Computed values

crystal	space group	theory	remark	conduction-band effective mass [m₀]
SrAuSF	P4/nmm	BEEF-vdW	-	0.33
Sr3SbBr3	No. 221	SG4	-	0.37
magnesium cadmium tin telluride MgCd2Sn2Te5	No. 119	DFT (r2SCAN)	-	1.45
Ra3CaO4	Cmmm	DFT (r2SCAN)	-	0.52
potassium lithium antimonide KLi2Sb	No. 225	hybrid DFT (HSE06)	-	0.44
AgCaAsO4	No. 82	DFT-PBEsol	-	0.46
Ga4AlBN6	R3	AM05	-	0.27
potassium gallium selenide KGaSe2	No. 122	DFT (r2SCAN)	-	0.32
Na2Ag2Cl3Br	No. 123	DFT-PBEsol	-	0.28
cesium silver hafnium selenide Cs2Ag2HfSe4	No. 21	rSCAN	-	0.34
lithium barium antimonide Li4BaSb2	No. 166	r2SCAN+rVV10	-	0.40
Sr4SeTeS2	Cmmm	LDA+SOC	doubtful	0.34
MgCuAgHfTe4	I-4	DFT (r2SCAN)	doubtful	0.47
LiBSnO4	No. 82	optPBE-vdW	-	0.57
KPbIrH6	P3m1	DFT (r2SCAN)	-	0.72
Be5Se2Te3	No. 119	MGGAC	-	0.42
Cu2B2SSe3	No. 5	WC	-	0.43
Te2As2Se	No. 166	r2SCAN+D3(BJ)	-	0.10
HgAlSCl	No. 156	DFT (LDA)	-	0.26
sodium actinium yttrium telluride Na2AcYTe4	No. 10	hybrid DFT (HSE06)	doubtful	0.45
Sr2CrO2Cl2	No. 139	optB86b-vdW	not the ground state; doubtful	0.70
Sn3S4Se2	No. 156	MS-PBEl	-	0.42
sodium beryllium nitride NaBeN	No. 194	DFT-PBEsol	-	0.27
calcium magnesium silicide CaMgSi	No. 216	PBEsol+D3	-	0.33
mercury zinc telluride HgZn5Te6	No. 156	DFT-PBEsol	-	0.06
Cd3BeS3Te	No. 160	TASK	-	0.25
Sr3Ca3SiS8	No. 166	DFT-PBEsol	-	0.39
La2YF3At6	Cm	r2SCAN+D3(BJ)	-	0.98
K3SbS3	No. 160	MS2	-	0.81
Cd2Zn3Se4Te	Imm2	DFT-PBEsol	-	0.07
AgP3O6	P2/m	DFT (r2SCAN)	-	1.33
CdSiS3	No. 148	optPBE-vdW	-	0.12